Simulation summary

the Ag-doped Σ7 (321)[1̄11] symmetric tilt grain boundary of fcc Rh (1.23 solute atoms per nm²) was studied in r2SCAN meta-GGA (remark: this method missed its lab check), where its solute segregation energy from its most stable site in bulk Rh to the most favourable segregation site (negative for exothermic segregation) equals -0.30 eV.